With r2SCAN with HSE06's shift, we obtain for non-crystalline 40.8Ta$_2$O$_5$–29.2TiO$_2$–13.1Nb$_2$O$_5$–16.9ZrO$_2$ (mol%) (remark: a learned potential made the glass) a computed Tauc-plot optical bandgap of 4.36 eV and an index of refraction (n) for 633 nm light of 2.186. Calculations on non-crystalline Ge$_{26}$Te$_{74}$ with r2SCAN with HSE06's shift (remark: a learned potential made the glass; this method failed a lab check: Tauc gap, between like materials) yield a computed Tauc-plot optical bandgap of 0.604 eV.